1. the reaction cyclo[CH(SiH)CHCHCHCH]* → (Cp)* + SiH* on Si/Ti-terminated Ti5Si3(0001): optB88-vdW//rev-vdW-DF2 (remark: not checked against measurements; the program warned about an electronic state) energy change of the surface reaction, each species adsorbed on its own -1.18 eV